Simulation summary

formula; space group; case; method; defect formation energy [eV]
Mg5MnPt6; No. 71; neutral antisite platinum on the magnesium sublattice (Pt_Mg) (site 3 of 3), pure-element reservoirs, 24-atom supercell; DFT (PBEsol); 1.29